Calculated properties

TaLiO2 (space group #194), (0001) face, a half layer of Li termination above O
functional: r2SCAN meta-GGA
remark: The ionisation energy lies outside the usual range, so it may be wrong
surface energy: 1.14 J/m2

nickel (Ni) (space group #194), (10-10) face, Ni termination above 2 Ni
functional: r2SCAN meta-GGA
surface energy: 2.20 J/m2
experimental value: Ni (Fm-3m): mean surface energy = 2.28 J/m²

cubic dititanium carbide, (100) face, Ti2C termination above Ti2C
functional: r2SCAN meta-GGA
surface energy: 2.06 J/m2

FeMo3S4 (space group P-1), (100) surface, ending in Fe over S
functional: r2SCAN meta-GGA
surface energy: 0.40 J/m2

L12 TiZn3 (space group Pm-3m), (110) surface, ending in half a plane of Zn over TiZn
functional: r2SCAN meta-GGA
surface energy: 1.64 J/m2

brownmillerite GaMnCa2O5 (space group #46), (010) face, a half layer of O termination above O
functional: r2SCAN meta-GGA
surface energy: 1.20 J/m2

Sc2S3 (space group C2/m), (010) surface, ending in ScS2 over Sc2S2
functional: r2SCAN meta-GGA
surface energy: 0.58 J/m2

SnRhEr (space group #189), (10-10) face, a half layer of SnRhEr termination above Sn
functional: r2SCAN meta-GGA
surface energy: 1.44 J/m2

nickel disilicide (NiSi2) (space group #64), (110) face, Si termination above Ni
functional: r2SCAN meta-GGA
surface energy: 1.19 J/m2

LaSi2P6 (space group #36), (130) face, P (out of LaSiP2) termination above P, 3 P, LaSiP (out of LaSiP2) and LaSiP
functional: r2SCAN meta-GGA
surface energy: 0.87 J/m2

Cr5AgS8 (space group #11), (001) face, Ag termination above 2 S
functional: r2SCAN meta-GGA
surface energy: 0.42 J/m2

NaH (space group Fm-3m), (110) surface, ending in NaH over NaH
functional: r2SCAN meta-GGA
surface energy: 0.53 J/m2

BaNO3Cl (space group #62), (001) face, O termination above N
functional: r2SCAN meta-GGA
surface energy: 0.28 J/m2

ZrPtSn (space group F-43m), (100) surface, ending in half a plane of Pt over ZrSn
functional: r2SCAN meta-GGA
surface energy: 1.94 J/m2

Ag2Ca3Sr2 (space group #12), (001) face, a half layer of Ca termination above Sr
functional: r2SCAN meta-GGA
surface energy: 0.52 J/m2

calcium pyroniobate (Ca2Nb2O7) (space group #36), (110) face, O termination above Nb and O
functional: r2SCAN meta-GGA
surface energy: 1.04 J/m2

Mg5CaSe6 (space group #12), (11-1) face, Se termination above 2 Mg
functional: r2SCAN meta-GGA
surface energy: 0.63 J/m2

Cs2RbCo(CN)6 (space group P21/c), (001) surface, ending in half a plane of Cs2N2 over C
functional: r2SCAN meta-GGA
surface energy: 0.19 J/m2

SnIrTm (space group #189), (10-10) face, Tm termination above Ir
functional: r2SCAN meta-GGA
surface energy: 1.50 J/m2

ZnGeAsP (space group #24), (011) face, a half layer of As termination above Zn
functional: r2SCAN meta-GGA
surface energy: 0.91 J/m2

RhLaSi (space group #198), (100) face, Rh termination above La
functional: r2SCAN meta-GGA
surface energy: 1.42 J/m2

β-copper thiocyanate (space group #186), (11-20) face, CuSCN termination above CuSCN
functional: r2SCAN meta-GGA
surface energy: 0.11 J/m2

MnBe2 (space group P63/mmc), (10-10) surface, ending in half a plane of Be over 2 Be and Mn2Be
functional: r2SCAN meta-GGA
surface energy: 2.75 J/m2

Zr7Sr2O16 (space group #148), (01-12) face, O termination above O, O, Zr and Sr
functional: r2SCAN meta-GGA
surface energy: 1.68 J/m2